{"compound": "rubidium iridium sulfide RbIrS2", "space_group": "R3m, rhombohedral", "method": "DFT-PBEsol", "ΔEf [eV atom⁻¹]": -0.73}
{"compound": "Zr2VN", "space_group": "Immm", "method": "DFT-HSE06", "calculated bandgap [eV]": 0.00}
{"compound": "Ta2Nb4C3N3", "space_group": "P3m1", "method": "MACE-MPA-0 (machine-learned potential)", "remark": "without LO-TO splitting", "ω_max(Γ) [cm-1]": 645}
{"compound": "InGa3AlSb5", "space_group": "R3m", "method": "DFT-PBEsol", "lowest q = 0 optical phonon frequency ν_opt (minus sign if imaginary) [cm-1]": 28.77}
{"compound": "ordered Mg0.5Hg0.5Te", "space_group": "Cm, monoclinic", "method": "DFT-r2SCAN", "average electron effective mass [m_e]": 0.11}
{"compound": "Tl5P3S3", "space_group": "Pmm2, orthorhombic", "method": "PET-OMat-S (machine-learned potential)", "ΔEf [eV atom⁻¹]": 0.09}
{"compound": "Au3TaSSe3", "space_group": "R3m, rhombohedral", "method": "DFT-PBEsol", "lowest q = 0 optical phonon frequency ν_opt (minus sign if imaginary) [cm-1]": 31.89}
{"compound": "palladium silver arsenide Pd2AgAs", "space_group": "Fm-3m, cubic", "method": "DFT-PBEsol", "cell volume per atom [Å³ per atom]": 15.4}
{"compound": "intermetallic HfZr2", "space_group": "P6/mmm, hexagonal", "system": "(0001) biaxial strain, ε = -1.5%", "method": "DFT-HSE06", "remark": "without LO-TO splitting", "ω_max(Γ) [cm-1]": 159}
{"compound": "yttrium scandium fluoride YScF6", "space_group": "Fm-3m, cubic", "method": "HSE06+BSE", "ground-state direct-exciton binding energy [eV]": 2.983, "lowest bright exciton energy [eV]": 7.073, "index of refraction n at a wavelength of 589 nm accounting for electron-hole attraction": 1.497}
{"compound": "lead magnesium selenide PbMg5Se6", "space_group": "C2/m, monoclinic", "method": "DFT-r2SCAN", "hole effective mass (harmonic mean over directions) [m_e]": 0.653}
{"compound": "intermetallic CaNi2PtAl2", "space_group": "Cmmm, orthorhombic", "method": "DFT-HSE06", "ΔEf [eV atom⁻¹]": -0.77}
{"compound": "LiIn3As2Te2", "space_group": "P-4m2, tetragonal", "method": "DFT-r2SCAN", "calculated bandgap [eV]": 0.77}
{"compound": "CsGeO6I", "space_group": "P312", "method": "WC", "average electron effective mass [m_e]": 0.66}
{"compound": "magnesium lead sulfide Mg2PbS3", "space_group": "P-3m1, trigonal", "method": "PET-OMat-S (machine-learned potential)", "remark": "without LO-TO splitting", "ω_max(Γ) [cm-1]": 340}
{"compound": "yttrium zinc germanide YZn2Ge", "space_group": "P4/mmm, tetragonal", "system": "(001) biaxial strain, ε = +2.4%", "method": "PET-OMAD-S (machine-learned potential)", "energy difference ΔE with respect to the unstrained lattice [meV atom⁻¹]": 10.11, "half-trace of the in-plane stress tensor (compression negative) [GPa]": 3.480}